Calculated properties

Within PBEsol, Ge3C4 (space group R3m) is found to have an electronic density of states near the Fermi level (within about 0.4 eV) of 0.125 states/eV per atom.